Calculated properties

fluorinated wurtzite ZnO(10-10), with 11.9 F per nm², ligand transfer F* + HfCl4 → Cl* + HfFCl3, which hands Cl to a top Zn atom (originally bonded to 4 F and 1 O), 1.34 nm² cell by HSE06-D3(BJ)//r2SCAN+rVV10 (remark: not checked against measurements; the surface is metastable, as it has a lower form) -> adsorption energy before reaction (negative if bound) -2.04 eV, reaction energy (from the separated reactants to the separated products) -0.77 eV, reaction energy (from the separated reactants to the adsorbed products, before desorption) -2.12 eV, desorption energy of the gaseous product 1.36 eV
hexagonal La<sub>2</sub>O<sub>3</sub>, substitutional germanium impurity at the lanthanum site (Ge<sub>La</sub>), M<sub>tot</sub> = 1 μ_B at q = 0, M<sub>tot</sub> = 0 μ_B at q = -1, metastable state at q = 0 by DFT-HSE06 (remark: one charge is never the lowest (negative U); such barriers missed their lab check, and real ones can be far lower) -> classical capture barrier from the configuration-coordinate curves (electron capture at charge 0) 0.48 eV, Marcus capture barrier (electron capture at charge 0) 0.48 eV
diamond cubic Si (Fd-3m), antimony at a substitutional site paired with tellurium at a substitutional site (Sb<sub>Si</sub>–Te<sub>Si</sub>), energetically preferred configuration in each charge state by DD-r2SCAN -> lowest principal value of the elastic dipole (positive if it expands the crystal) (charge +1, Fermi level at the valence band top) 12.8 eV, middle principal value of the elastic dipole (positive if it expands the crystal) (charge +1, Fermi level at the valence band top) 12.8 eV, highest principal value of the elastic dipole (positive if it expands the crystal) (charge +1, Fermi level at the valence band top) 19.1 eV
4H-SiC, carbon-on-silicon antisite paired with a substitutional oxygen impurity at the carbon site (C<sub>Si</sub>–O<sub>C</sub>), 4H polytype, charge +1, Cs symmetry, local vibrational mode: the 3rd highest of 3, mostly of atoms other than the defect's C and O, in a phonon gap by RPBE at r2SCAN's lattice (remark: its lab check passed, but had no case like this) -> harmonic wavenumber 696 cm-1
WF<sub>6</sub>/amorphous HfO<sub>2</sub> adsorption system with a bare substrate, not dissociated, surface concentration 0.84E14 cm-2 by ωB97M-V//r2SCAN+rVV10 (remark: not checked against measurements; one small patch, and a learned potential made the glass; at best metastable, as a reacted form is lower in r2SCAN+rVV10; a bond of the surface opens) -> adsorption energy (negative if bound) -2.80 eV
Si diffusion along the Σ13 (510)[001] symmetric tilt grain boundary in bcc W by DFT-r2SCAN (remark: this method missed its lab check) -> segregation energy from its most stable site in bulk W (negative if bound) -2.09 eV
α-quartz SiO<sub>2</sub>, substitutional hafnium impurity at the silicon site paired with sodium at an interstitial site (Hf<sub>Si</sub>–Na<sub>i</sub>), charge 0, spin 1/2, about C1 symmetry, nucleus: O with 2 Si at 1.62 to 1.63 Å, 3.39 Å from the atom with the most spin by DFT-HSE06 (remark: this charge is never the stable one) -> isotropic ¹⁷O hyperfine coupling a -17.2 MHz, axial ¹⁷O hyperfine coupling b (A∥ = a + 2b) -1.71 MHz, quadrupole coupling eQVzz/h of ¹⁷O -5.50 MHz, field-gradient asymmetry η 0.12, net spin on the atom (in its Voronoi cell) 0.029 electrons, net s spin on the atom (in its PAW sphere) 0.002 electrons
an extra La atom in amorphous ZrB2, relaxed from the largest voids, mean over sites by DFT-r2SCAN (remark: not checked against measurements; a learned potential made the glass) -> solution energy (against bulk La) 2.06 eV
gas-phase dissociation BCl2(iPr-amd)⁻ → BCl(iPr-amd)⁻ + Cl, iPr-amd: N,N'-diisopropylacetamidinato by ωB97M-V//ωB97X-D3(BJ) (remark: not checked against measurements) -> dissociation energy at 0 K 4.03 eV
amorphous oxide of Ga and Zn in the atomic ratio 2:1, O atom (bonded to 2 Ga and 1 Zn; 3.99 Å from the defect) at an O vacancy with one H 3.5 Å away (charge -1; as H on metal; the missing O was bonded to 2 Ga and 1 Zn; the metals nearest to the vacant site are Ga at 1.3 Å, Ga at 1.8 Å, Zn at 2.1 Å, Ga at 3.2 Å and Ga at 3.5 Å) by HSE06 on r2SCAN geometries (remark: such values missed their lab check; a learned potential made the glass; metals trap two of the electrons) -> quadrupole coupling C_Q of ¹⁷O 5.14 MHz
amorphous InGaZnO4, Ga atom (with a share of the trapped electrons; neighbours O at 1.91, 1.98 and 1.98 Å; nearest metal Ga at 2.54 Å; 1.79 Å from the defect) at an O vacancy holding one H (charge -1; as H on metal; the missing O was bonded to 1 In and 2 Ga; nearest metals Ga at 1.7 Å, Ga at 1.8 Å, In at 2.4 Å, Zn at 2.8 Å and Zn at 3.2 Å) by HSE06 ΔSCF on r2SCAN geometries (remark: not checked against measurements; a learned potential made the glass; metals trap two of the electrons, and in HSE06 such forms are almost never as stable as charge +1; without the cell's charged background, about 0.2 eV higher per unit of positive charge) -> core-level Ga 2p binding-energy shift (relative to its element's mean in the defect-free film) -0.36 eV
clean Rh(100) surface after uptake of 7.0 S atoms/nm², reaction H2S(g) → S(surface) + H2(g), 1.15 nm² surface cell by r2SCAN+rVV10 (remark: this method missed its lab check; its electronic state is in doubt; r2SCAN+rVV10's magnetism here may be an artefact) -> mean reaction energy (from zero up to this coverage) -2.97 eV
reaction Cu(hfac)(cod)* → Cu(cyclo[CCH2CH2CHCHCH2CH2CH])(hfac)* + H* on Al-terminated θ-CuAl2(001) precovered with 21.9 Cu per nm², 1.83 nm² cell, cod: 1,5-cyclooctadiene, hfac: hexafluoroacetylacetonate by RPBE//rev-vdW-DF2 (remark: the surface itself rearranges; the layer rearranges into a lower form than its reference; an adsorbed state may be short-lived; it may split as it lands; counts from the reactant's rearranged layer; the layer is metastable; the reactant is unbound in this method, so this means little) -> activation barrier from the adsorbed reactant 1.03 eV
amorphous oxide of Ga and Zn in the atomic ratio 5:1, O atom (bonded to 1 Ga and 2 Zn; 2.58 Å from the defect) at interstitial H (charge -1; as a hydroxyl; nearest metals Ga at 2.4 Å, Ga at 2.6 Å, Zn at 2.7 Å, Ga at 3.0 Å and Ga at 3.2 Å) by DFT-r2SCAN (remark: not checked against measurements; a learned potential made the glass; metals trap two of the electrons; includes a lasting rearrangement of the glass; without the cell's charged background, about 0.2 eV higher per unit of positive charge; with the core hole its sign may differ) -> initial-state O 1s binding-energy shift (relative to its element's mean in the defect-free film) -0.38 eV, initial-state O 1s binding-energy shift (relative to the same atom without the defect) 0.19 eV
Al on Si's site near the interface of SiO2 on Si0.75Ge0.25(001) strained to Si, 1.3 Å into the amorphous SiO2 from interface 1, at a site bonded to 4 O, Fermi level at the VBM of Si0.75Ge0.25, against fcc Al and Si by DFT-HSE06 (remark: one site in one model; a hybrid's energy for a metal is a doubtful reference; not checked against measurements) -> formation energy (charge -1) 0.04 eV
wurtzite AlN with 25% Sr and 25% Hf on the cation sublattice, fully relaxed, one Al<sub>24</sub>Sr<sub>12</sub>Hf<sub>12</sub>N<sub>48</sub> SQS, uniform switching through the layered hexagonal (P6_3/mmc) structure by DFT-PBEsol (remark: the same calculation in r2SCAN+rVV10 missed its lab check; real films switch at far lower fields) -> intrinsic coercive field from the path's steepest slope (forward) 25.8 MV/cm, intrinsic coercive field from the path's steepest slope (backward) 16.4 MV/cm
amorphous oxide of In and Zn in the atomic ratio 1:1, O atom (bonded to 3 In and 2 Zn; 3.30 Å from the defect) at an O vacancy holding two H (charge +2; as one H on metal and a hydroxyl; the missing O was bonded to 3 In; nearest metals In at 1.9 Å, In at 2.3 Å, In at 2.7 Å, Zn at 3.3 Å and Zn at 3.4 Å) by HSE06 on r2SCAN geometries (remark: such values missed their lab check; a learned potential made the glass; includes a lasting rearrangement of the glass; the sign means little, as η is near 1) -> quadrupole coupling C_Q of ¹⁷O 0.87 MHz
a shorted capacitor of tetragonal (P4mm) PbTiO3 (001) between O-ended IrO2(110) electrodes, 11 cation planes thick, ending in PbO, rutile IrO2 strained to fit the film, single domain by RPBE on r2SCAN+rVV10 geometries (remark: the same calculation in HSE06 missed its lab check; an electrode reconstructed; an interface reacted) -> electron barrier (interface that the polarization points away from) 1.14 eV, electron barrier (interface that the polarization points toward) 0.77 eV, hole barrier (interface that the polarization points away from) 0.62 eV, hole barrier (interface that the polarization points toward) 0.99 eV
the reaction CH3N(C)CHCHO* → CH3N(C)CHCO* + H* on Co(0001) by harmonic transition-state theory on rev-vdW-DF2 (remark: this method missed its lab check on barriers) -> log10 of the forward rate constant in s⁻¹ (200 °C) 8.0, log10 of the forward rate constant in s⁻¹ (300 °C) 8.8, log10 of the forward rate constant in s⁻¹ (400 °C) 9.4, log10 of the backward rate constant in s⁻¹ (300 °C, per site at unit coverages) 6.2
ScBr<sub>3</sub>* → ScBr<sub>2</sub>* + Br* on Sc-precovered Al/Sc-terminated Al<sub>3</sub>Sc(111) (10.3 Sc/nm²), surface cell area 1.16 nm² by RPBE//rev-vdW-DF2 -> energy of the transition state relative to the gas-phase reactant -2.98 eV, energy of the transition state less that on the clean surface, both relative to the gas -1.76 eV
amorphous oxide of In and Zn in the atomic ratio 1:2, Zn atom (bonded to 4 O at 1.89 to 2.09 Å), defect-free, melt-quenched sample 7 by LAK on r2SCAN geometries (remark: such values missed their lab check; a learned potential made the glass) -> quadrupole coupling C_Q of ⁶⁷Zn -28.9 MHz
reaction Ru(hfac)2(CO)2* → Ru(hfac)2(CO)* + CO* on Ru(0001) precovered with 3.8 CO per nm², 1.59 nm² cell, hfac: hexafluoroacetylacetonate by harmonic transition-state theory on RPBE//rev-vdW-DF2 (remark: may be too fast, as any rise to the separated fragments isn't counted; the reactant is unbound in this method, so this means little) -> log10 of the forward rate constant in s⁻¹ (200 °C) 11.5, log10 of the forward rate constant in s⁻¹ (300 °C) 11.8, log10 of the forward rate constant in s⁻¹ (400 °C) 12.0
aqueous conversion of [Mn(C2O4)(OH)(H2O)3]⁻ (octahedral, sextet, ligand bound by 2 carboxyl O) to [Mn(C2O4)(OH)(H2O)]⁻ (tetrahedral, sextet, ligand bound by 2 carboxyl O), balanced by liquid water; ligand, in any protonation state: oxalate by r2SCAN-D4/SMD//B3LYP-D4 with no outer waters (remark: not checked against measurements) -> standard Gibbs energy change at 25 °C 6.5 kJ/mol
cleavage of the Si(OH)<sub>2</sub>-Si back bond (the Si-Si bond) by aqueous HF and H<sub>3</sub>O⁺ on an edge of a ten-atom Si cluster capped with H, representing a Si(100) face, 3 extra explicit H2O, [preassociated etchant] = 1 M, associative mechanism by ωB97M-V/C-PCM//B3LYP-D4 (remark: this method missed its lab check; the change with temperature is unreliable; a lower path may exist) -> log10 of the Eyring rate per bond in s⁻¹ (80 °C, 1 mol/L of preassociated etchant) -4.0